HISS run on Ba2LaHfO6 in C2/m, neutral Hf-on-Ba antisite, 30-atom cell finished: density of electronic states g(E) within roughly 0.4 eV on either side of the Fermi level = 0.457 states/eV per atom
MACE-MPA-0 (machine-learned potential) run on AuCu2La(11-20) slab in R3m, 8.6 Å slab finished: E_surf = 0.91 J/m²
LMBJ run on Al2S3 in Cmc2_1 finished: theoretical band gap = 3.56 eV; vs lab value: Al2S3 (α, P61): band gap 4.1 eV (300 K)
hybrid DFT (HSE06) run on Ba3RhC3N3 in P63/m, B substituting for C, 1 in 12 finished: theoretical largest energy gap near the Fermi level = 0.495 eV, theoretical HOMO-LUMO energy gap ΔE_HL = 0.056 eV, M_tot per cell = 1 μB, largest local spin magnetic moment μ_spin = 0.087 μB